DFT results

amorphous SiO2 with 4.1 OH per nm², band of the Si-O stretch of OH bonded to Hf and Si (one mode per cell) at the reacting site after the step (O)2HfCl2* + H2O → (O)2HfCl(OH)* + HCl (earlier: HfCl4 binds at O-H and loses Cl as HCl, then the grafted group loses Cl as HCl to another O-H), 1.5 nm² cell
functional: r2SCAN+rVV10
remark: one small patch, and a learned potential made the glass; the product may have lower forms
mean length of the stretching bonds: 1.679 Å
Cartesian force constant between the bond's two atoms (along the bond): 18.1 eV/Å²